Simulation summary

Be3H2F4 (C2) | TASK | calculated bandgap energy 9.31 eV